## Cd$_4$TeSe$_3$ in I$\bar{4}$2m
r²SCAN+rVV10 results
calculated direct gap E$_g$^dir: 1.00 eV

## Al$_2$S$_3$ in P$\bar{3}$m1
HSE06 results
calculated direct gap E$_g$^dir: 2.74 eV
experiment: Al2S3 (P61): band gap 4.1 eV